Compound; Space group; System; Theory; Remark; Result
Pt-Ni-Cu compound Pt₂Ni₃Cu; -; thin film exposing the (001) face, thickness ≈ 12 Å, indexed as {101} in the underlying tetragonal cell, Ir substituted for the outermost Ni; PBEsol; -; "DOS within ~0.2 eV of E_F 1.445 states/eV per atom; spin polarization P close to the Fermi level -14.95 %; maximum site-projected spin moment 0.424 Bohr magnetons"
CaCo2As2; I4/mmm; (101) surface, 7.5 Å film; PBE; -; "DOS within ~0.2 eV of E_F 0.623 states/eV per atom; maximum site-projected spin moment 0.000 Bohr magnetons"
silver; -; thin film exposing the (001) face, around 10 angstroms thick, outermost silver swapped out for nickel; PBE; -; "DOS within ~0.2 eV of E_F 1.670 states/eV per atom; spin polarization P close to the Fermi level -76.61 %; maximum site-projected spin moment 0.532 Bohr magnetons"
indium; -; thin film exposing the (001) face, around 9 Å in thickness; PBE; -; DOS within ~0.2 eV of E_F 0.577 states/eV per atom
hcp palladium; P6₃/mmc; (101̄0) surface plane, 14.1-Å-thick slab; LDA; -; DOS within ~0.2 eV of E_F 2.209 states/eV per atom
rutile-type chromium dioxide; -; (100) surface plane, 6.6-Å-thick slab; PBEsol; -; "DOS within ~0.2 eV of E_F 0.403 states/eV per atom; spin polarization P close to the Fermi level 99.98 %; maximum site-projected spin moment 1.839 Bohr magnetons"
Ga2CO; P3m1; (11-20) surface, 5.0 Å film; PW91; -; DOS within ~0.2 eV of E_F 0.149 states/eV per atom
Ag3Al; Pmmn; (100) surface, 4.6 Å film; r2SCAN; doubtful; DOS within ~0.2 eV of E_F 0.455 states/eV per atom